Simulation summary

formula; space group; system; theory; result
ZrSe3; P21/m; 2D sheet, 2-layer stack; rev-vdW-DF2; vacuum work function 5.39 eV
(11-20) ordered ZnSe0.5Te0.5 surface; P3m1; 8.2 Å thick film; DFT-LDA; "avg. NN distance rNN 2.421 Å; film thickness measured between the outermost atomic centers 6.872 Å; separation of the closest pair of atoms 2.348 Å"